r2SCAN predicts that Ga6N3P2As [P3m1] (+2.4% biaxial strain in the (0001) plane) has an average volume per atom of 16.5 Å3/atom.